DFT results

Task: estimate the rVV10 result for the (11-20) surface of LiSrP in P63/mmc (4.3 Å film).
Answer: electron affinity 2.47 eV